Simulation summary

Experiment gives AlN (P63mc) a formation enthalpy of -76.1 kcal/mol (298 K, dissociation pressure).
Q: What does DFT-r2SCAN give for B1 aluminium nitride (remark: doubtful: it includes the strain energy of another functional's geometry)?
A: The formation enthalpy is -1.53 eV/atom.